First-principles data

formula, case, method, remark, result
the reaction Ru(dmpd)2* → Ru(dmpd)* + dmpd* on Ru(0001) precovered with 5.0 H per nm², "1.59 nm² cell, dmpd: 2,4-dimethylpentadienyl", harmonic transition-state theory on r2SCAN+rVV10//rev-vdW-DF2, "the same calculation in rev-vdW-DF2 missed its lab check on clean surfaces' barriers; the barrier may be far too high, as the path may not begin at the reactant's lowest pose; the search may have missed a lower arrangement of the layer; any barrier to entering the layer is left out; DFT didn't follow the whole path; the saddle is mainly another motion than the bond's breaking; may be too fast, as any rise to the separated fragments isn't counted", "log10 of the reaction probability per collision from the gas (300 °C, if the layer doesn't block it) 0.0"
the reaction Al(CH3)2Cl* → Al(CH3)Cl* + CH3* on Al-terminated γ-TiAl(110) precovered with 3.7 CH3CH(CH3)O per nm², 1.37 nm² cell, harmonic transition-state theory on RPBE//rev-vdW-DF2, "the layer rearranges into a higher form than its reference, and a lower one may exist; the search may have missed a lower arrangement of the layer; any barrier to entering the layer is left out; no saddle, as the path falls straight to the products; may be too fast, as any rise to the separated fragments isn't counted", "log10 of the reaction probability per collision from the gas (300 °C, if the layer doesn't block it) -22.4"
CH3CH2I(ads) → CH3CHI(ads) + H(ads) on Mo(110) at a CO precoverage of 10.7 nm⁻², 1.12 nm² of surface per periodic cell, harmonic transition-state theory on RPBE//rev-vdW-DF2, -, "log10 of the reaction probability per collision from the gas (300 °C, if the layer doesn't block it) -34.8"
the reaction AlH3(N(CH3)3)* → AlH3* + N(CH3)3* on Rh(111) precovered with 1.3 hfac per nm², "1.57 nm² cell, hfac: hexafluoroacetylacetonate", harmonic transition-state theory on RPBE//rev-vdW-DF2, "only an estimate, as no saddle converged; may be too fast, as any rise to the separated fragments isn't counted", "log10 of the reaction probability per collision from the gas (300 °C, if the layer doesn't block it) 0.0"
MoO2Cl2* dissociation into MoO2Cl* and Cl* on Si-terminated Mo3Si(110) with 5.9 preadsorbed I atoms per nm², 1.35 nm² of surface per periodic cell, harmonic transition-state theory on RPBE//rev-vdW-DF2, "the barrier may be far too high, as the path may not begin at the reactant's lowest pose; the layer rearranges into a higher form than its reference, and a lower one may exist; may be too fast, as any rise to the separated fragments isn't counted", "log10 of the reaction probability per collision from the gas (300 °C, if the layer doesn't block it) -31.9"
reaction Pt(CH3)3(Cp)* → Pt(CH3)3* + (Cp)* on Si-terminated PtSi(011) (axes b < a < c) precovered with 3.8 CH3 per nm², 1.58 nm² of surface per periodic cell, harmonic transition-state theory on RPBE//rev-vdW-DF2, "the barrier may be too high, as the path starts above the reactants' lowest state; the saddle has no imaginary mode on a rigid slab; may be too fast, as any rise to the separated fragments isn't counted; further bonds break past the saddle", "log10 of the reaction probability per collision from the gas (300 °C, if the layer doesn't block it) -21.6"
H elimination from adsorbed SiH3N(CH3)2 to adsorbed SiH2N(CH3)2 on Si-terminated CoSi2(111) carrying 4.0 Cp/nm², 1.49 nm² of surface per periodic cell, harmonic transition-state theory on RPBE//rev-vdW-DF2, "the layer has a lower arrangement that the search missed; the saddle has no imaginary mode on a rigid slab; the layer rearranges into a higher form than its reference, and a lower one may exist; may be too fast, as any rise to the separated fragments isn't counted", "log10 of the reaction probability per collision from the gas (300 °C, if the layer doesn't block it) -25.7"
the reaction Si3H8* → SiH3SiH2* + SiH3* on Si-terminated TaSi2(10-12) precovered with 15.7 F per nm², 1.53 nm² cell, harmonic transition-state theory on rev-vdW-DF2, "this method missed its lab check on clean surfaces' barriers; the layer has a lower arrangement that the search missed; the surface itself rearranges; counts from the reactant's rearranged layer; the search may have missed a lower arrangement of the layer; may include a further rebuilding of the surface; no saddle, and the path may rise further", "log10 of the reaction probability per collision from the gas (300 °C, if the layer doesn't block it) -21.7"
H abstraction from HCOOH* forming HCOO* and H* on Ir(111) functionalized with 3.1 acac per nm², "1.61 nm² cell, acac: acetylacetonate", harmonic transition-state theory on r2SCAN+rVV10//rev-vdW-DF2, "the same calculation in rev-vdW-DF2 missed its lab check on clean surfaces' barriers; the layer has a lower arrangement that the search missed; counts from the reactant's rearranged layer; the top may be too high, as its layer is in a higher form than the reactant's; the search may have missed a lower arrangement of the layer; any barrier to entering the layer is left out", "log10 of the reaction probability per collision from the gas (300 °C, if the layer doesn't block it) -2.1"
reaction Ni(CH2CHCH2)(Cp)* → Ni(Cp)* + CH2CHCH2* on Ni-terminated δ-Ni2Si(100) (axes b < a < c) precovered with 3.8 Cl per nm², 1.05 nm² of surface per periodic cell, harmonic transition-state theory on optB88-vdW//rev-vdW-DF2, "the same calculation in rev-vdW-DF2 missed its lab check on clean surfaces' barriers; the barrier may be too high, as the path starts above the reactants' lowest state; the layer rearranges into a higher form than its reference, and a lower one may exist; may be too fast, as any rise to the separated fragments isn't counted", "log10 of the reaction probability per collision from the gas (300 °C, if the layer doesn't block it) 0.0"
Ta(CH3)3Cl2* dissociation into Ta(CH3)3Cl* and Cl* on Al-terminated Al3Ta(110) with 17.9 preadsorbed Ta atoms per nm², 1.4 nm² of surface per periodic cell, harmonic transition-state theory on r2SCAN+rVV10//rev-vdW-DF2, "the same calculation in rev-vdW-DF2 missed its lab check on clean surfaces' barriers; may be too fast, as any rise to the separated fragments isn't counted", log10 of the reaction probability per collision from the gas (300 °C) 0.0
decomposition of Ni(CO)4* to Ni(CO)3* + CO* on CO-covered Ni/Si-terminated NiSi(111) at 6.9 CO/nm², 1.16 nm² of surface per periodic cell, harmonic transition-state theory on RPBE//rev-vdW-DF2, "the surface itself rearranges; the layer rearranges into a higher form than its reference, and a lower one may exist; may be too fast, as any rise to the separated fragments isn't counted", "log10 of the reaction probability per collision from the gas (300 °C, if the layer doesn't block it) -24.2"
the reaction Cu(P(CH3)3)(Cp)* → Cu(Cp)* + P(CH3)3* on Al-terminated θ-CuAl2(001) precovered with 15.9 Al per nm², 1.83 nm² cell, harmonic transition-state theory on optB88-vdW//rev-vdW-DF2, "the same calculation in rev-vdW-DF2 missed its lab check on clean surfaces' barriers; may be too fast, as any rise to the separated fragments isn't counted", log10 of the reaction probability per collision from the gas (300 °C) 0.0
Al(N(CH3)2)3(ads) → Al(N(CH3)2)2(ads) + N(CH3)2(ads) on NiAl(110) (Al/Ni termination) precovered with 3.0 CH2CHCH2 per nm², 1.64 nm² of surface per periodic cell, harmonic transition-state theory on RPBE//rev-vdW-DF2, "the layer rearranges into a higher form than its reference, and a lower one may exist; may be too fast, as any rise to the separated fragments isn't counted", "log10 of the reaction probability per collision from the gas (300 °C, if the layer doesn't block it) -16.4"
the reaction TiCl4* → TiCl3* + Cl* on Si-terminated C54-TiSi2(111) precovered with 8.8 CH3 per nm², 1.36 nm² cell, harmonic transition-state theory on r2SCAN+rVV10//rev-vdW-DF2, "the same calculation in rev-vdW-DF2 missed its lab check on clean surfaces' barriers; the surface itself rearranges; may include a further rebuilding of the surface; may be too fast, as any rise to the separated fragments isn't counted", "log10 of the reaction probability per collision from the gas (300 °C, if the layer doesn't block it) -11.2"
elementary step SiH4* → SiH3* + H* on the Si termination of tetragonal MoSi2(112) at 6.5 nm⁻² I precoverage, 1.24 nm² of surface per periodic cell, harmonic transition-state theory on optB88-vdW//rev-vdW-DF2, the same calculation in rev-vdW-DF2 missed its lab check on clean surfaces' barriers; the layer has a lower arrangement that the search missed; the surface itself rearranges, "log10 of the reaction probability per collision from the gas (300 °C, if the layer doesn't block it) -12.7"
reaction SiH3CH3* → CH3* + SiH3* on the Co/Si termination of CoSi(100) precovered by Cl at 8.5 per nm², 1.17 nm² of surface per periodic cell, harmonic transition-state theory on optB88-vdW//rev-vdW-DF2, "the same calculation in rev-vdW-DF2 missed its lab check on clean surfaces' barriers; the saddle has no imaginary mode on a rigid slab; the layer rearranges into a higher form than its reference, and a lower one may exist", "log10 of the reaction probability per collision from the gas (300 °C, if the layer doesn't block it) -31.1"
the reaction Ru(acac)3* → Ru(acac)2* + acac* on Al-terminated RuAl(100) precovered with 11.2 H per nm², "1.61 nm² cell, acac: acetylacetonate", harmonic transition-state theory on RPBE//rev-vdW-DF2, "any barrier to entering the layer is left out; may be too fast, as any rise to the separated fragments isn't counted", "log10 of the reaction probability per collision from the gas (300 °C, if the layer doesn't block it) 0.0"
the reaction SiClF3* → SiF3* + Cl* on Si-terminated tetragonal WSi2(112) precovered with 9.6 F per nm², 1.24 nm² cell, harmonic transition-state theory on rev-vdW-DF2, "this method missed its lab check on clean surfaces' barriers; the barrier may be too high, as the path starts above the reactants' lowest state; the surface itself rearranges; the layer rearranges into a higher form than its reference, and a lower one may exist; may include a further rebuilding of the surface", "log10 of the reaction probability per collision from the gas (300 °C, if the layer doesn't block it) -21.0"
reaction Al(CH3)2Cl* → Al(CH3)2* + Cl* on Al/Co-terminated CoAl(110) precovered with 6.6 Cl per nm², 0.91 nm² of surface per periodic cell, harmonic transition-state theory on rev-vdW-DF2, "this method missed its lab check on clean surfaces' barriers; the program warned about an electronic state; the layer rearranges into a higher form than its reference, and a lower one may exist; any barrier to entering the layer is left out; no saddle, and the path may rise further; may be too fast, as any rise to the separated fragments isn't counted", "log10 of the reaction probability per collision from the gas (300 °C, if the layer doesn't block it) -7.8"